Calculations on AlYO3 (aluminum yttrium oxide) in P21/m with r²SCAN+D3(BJ) yield a calculated band gap of 3.18 eV. With DFT-HSE06, we obtain for ScSb2InO6 in R3 a calculated band gap of 4.44 eV. With DFT-PBEsol, we obtain for CuGaSiSe4 in I-4 a calculated band gap of 1.42 eV. With SG4, we obtain for Rb2KTeH in P4/mmm (+3% uniaxial strain along [100], other dimensions held) a calculated band gap of 2.35 eV. Calculations on ZnHfN2 (zinc hafnium nitride) in P3m1 (at 10 GPa) with DFT-HSE06 yield a calculated band gap of 3.42 eV. With HISS, we obtain for SnGeO2 in P4/nmm (+2% uniaxial strain along [100], other dimensions held) a calculated band gap of 1.73 eV. With DFT-HSE06, we obtain for W2Mo2Ir3Pt intermetallic in Cmm2 a calculated band gap of 0.00 eV. With DFT-r2SCAN, we obtain for Ba2Ni3Ga intermetallic in Pmm2 a calculated band gap of 0.00 eV.